1. NaGaO₂ (sodium metagallate), slab model of the (010) surface, ≈7 Å thick, Na → Ag substitution at the outermost Na sites: hybrid DFT (HSE06) valence band maximum below the vacuum level 6.87 eV
2. (100) monoclinic AuKCl₂ surface (C2/m), thickness t = 12.2 Å: DFT (PBEsol) valence band maximum below the vacuum level 6.29 eV
3. Ga2Ti2O7 (P21/c), (010) surface, 4.9 Å film: HSEsol valence band maximum below the vacuum level 8.16 eV
4. CuCoS2, (11-20) film, about 12 Å thick (on the ordered crystal's own axes): DFT (PBEsol) valence band maximum below the vacuum level 5.36 eV
5. (100) orthorhombic GaInPSb surface (Pmm2), thickness t = 10.5 Å: rev-vdW-DF2 valence band maximum below the vacuum level 4.46 eV
6. GeSi2 (I41/amd), (110) surface, 12.4 Å film, hydrogen-capped: HSE12s valence band maximum below the vacuum level 5.24 eV
7. FrRb2Br3 (P-3m1), (10-10) surface, 12.8 Å film: hybrid DFT (HSE06) valence band maximum below the vacuum level 5.58 eV
8. Ag2CdI4 (I-42m), (101) surface, 11.3 Å film: hybrid DFT (HSE06) valence band maximum below the vacuum level 6.78 eV